DFT (r2SCAN) predicts that La2Y4Sn3O2(101) (I4/mmm) (slab thickness = 9.1 Å) has an EA of 2.6 eV. hybrid DFT (HSE06) predicts that Cd4SSe2Te(100) (I-42m) (slab thickness = 12.2 Å) (remark: doubtful: the cell's symmetry or starting geometry may have kept it from a lower structure) has an EA of 4.0 eV. DFT (r2SCAN) gives Rb4GaI5(100) (I4) (slab thickness = 5.6 Å) an EA of 2.2 eV. DFT-LDA predicts that a two-dimensional (2D) nanosheet of o-silicon diphosphide (Pnma) (1L) has an EA of 4.5 eV. HSE12s predicts that LaNiO6I(11-20) (P312) (slab thickness = 7.8 Å) has an EA of 4.7 eV. DFT (r2SCAN) gives the (11-20) surface of Ca2NCl (P63/mmc) (7.2 Å film) an EA of 1.4 eV. hybrid DFT (HSE06) predicts that Zn5Se3Te2(11-20) (R3m) (slab thickness = 6.2 Å) has an EA of 3.3 eV. DFT (r2SCAN) gives Cs3BAs2(110) (C2/c) (slab thickness = 20.2 Å) an EA of 0.9 eV.